Simulation summary

Within r2SCAN+rVV10, SrBiGaS₄ (P2₁/m, monoclinic) is found to have a mean atomic volume of 24.3 Å^3/atom.
Ta₃Nb₆Rh (P2₁/m, monoclinic) was studied in r2SCAN, where its mean atomic volume equals 17.5 Å^3/atom.